BaZnCl4 (Pnna) / a calculation of effective masses (r²SCAN on HSE06's structure, without spin-orbit coupling) / absolute CBM offset between spin channels: 0.00 eV / energy separation to the next conduction band at the CBM: 0.66 eV / minimum energy spacing between the highest and second-highest valence bands near the band edge: 0.00 eV / minimum eigenvalue of the hole effective-mass tensor: 4.71 m_0 / hole effective mass in the heaviest direction: 6.22 m_0 / magnitude of the exchange splitting of the valence band edge: 0.00 eV
monoclinic tristrontium tungstate (Sr₃WO₆) (P2₁/c) / a calculation of effective masses (r²SCAN on HSE06's structure, without spin-orbit coupling) / absolute CBM offset between spin channels: 0.00 eV / energy separation to the next conduction band at the CBM: 0.25 eV / minimum energy spacing between the highest and second-highest valence bands near the band edge: 0.00 eV / minimum eigenvalue of the hole effective-mass tensor: 4.31 m_0 / hole effective mass in the heaviest direction: 9.47 m_0 / magnitude of the exchange splitting of the valence band edge: 0.00 eV
triclinic MoSb₁₄O₂₄ (P1) / a calculation of effective masses (r²SCAN on HSE06's structure, without spin-orbit coupling) / absolute CBM offset between spin channels: 0.00 eV / energy separation to the next conduction band at the CBM: 0.25 eV / minimum energy spacing between the highest and second-highest valence bands near the band edge: 0.04 eV / minimum eigenvalue of the hole effective-mass tensor: 16.12 m_0 / magnitude of the exchange splitting of the valence band edge: 0.00 eV / vertical energy spacing from the valence band edge to the next band below: 0.10 eV
tetragonal MgCdSe₂ (P4̄m2) / a calculation of effective masses (r²SCAN on HSE06's structure, without spin-orbit coupling) / absolute CBM offset between spin channels: 0.00 eV / energy separation to the next conduction band at the CBM: 1.75 eV / minimum energy spacing between the highest and second-highest valence bands near the band edge: 0.00 eV / minimum eigenvalue of the hole effective-mass tensor: 0.96 m_0 / hole effective mass in the heaviest direction: 1.17 m_0 / magnitude of the exchange splitting of the valence band edge: 0.00 eV
TaSbO4 (Pnna) / a calculation of effective masses (r²SCAN on HSE06's structure, without spin-orbit coupling) / absolute CBM offset between spin channels: 0.00 eV / energy separation to the next conduction band at the CBM: 0.01 eV / minimum energy spacing between the highest and second-highest valence bands near the band edge: 0.00 eV / minimum eigenvalue of the hole effective-mass tensor: 2.89 m_0 / hole effective mass in the heaviest direction: 3.26 m_0 / magnitude of the exchange splitting of the valence band edge: 0.00 eV
monoclinic GaAlO₃ (C2/m) / a calculation of effective masses (r²SCAN on HSE06's structure, without spin-orbit coupling) / absolute CBM offset between spin channels: 0.00 eV / energy separation to the next conduction band at the CBM: 2.32 eV / minimum energy spacing between the highest and second-highest valence bands near the band edge: 0.32 eV / minimum eigenvalue of the hole effective-mass tensor: 2.20 m_0 / hole effective mass in the heaviest direction: 6.73 m_0 / magnitude of the exchange splitting of the valence band edge: 0.00 eV
hexagonal YAlCO (P6₃mc) / a calculation of effective masses (r²SCAN on HSE06's structure, without spin-orbit coupling) / absolute CBM offset between spin channels: 0.00 eV / energy separation to the next conduction band at the CBM: 0.37 eV / minimum energy spacing between the highest and second-highest valence bands near the band edge: 0.00 eV / minimum eigenvalue of the hole effective-mass tensor: 0.72 m_0 / hole effective mass in the heaviest direction: 3.37 m_0 / magnitude of the exchange splitting of the valence band edge: 0.00 eV
N-niobia (C2/m) / a calculation of effective masses (r²SCAN on HSE06's structure, without spin-orbit coupling) / absolute CBM offset between spin channels: 0.00 eV / energy separation to the next conduction band at the CBM: 0.41 eV / minimum energy spacing between the highest and second-highest valence bands near the band edge: 0.01 eV / minimum eigenvalue of the hole effective-mass tensor: 3.84 m_0 / magnitude of the exchange splitting of the valence band edge: 0.00 eV / vertical energy spacing from the valence band edge to the next band below: 0.01 eV
tetragonal Zr₃GeO₈ (I4̄2m) / a calculation of effective masses (r²SCAN on HSE06's structure, without spin-orbit coupling) / absolute CBM offset between spin channels: 0.00 eV / energy separation to the next conduction band at the CBM: 0.16 eV / minimum energy spacing between the highest and second-highest valence bands near the band edge: 0.00 eV / minimum eigenvalue of the hole effective-mass tensor: 2.29 m_0 / hole effective mass in the heaviest direction: 2.83 m_0 / magnitude of the exchange splitting of the valence band edge: 0.00 eV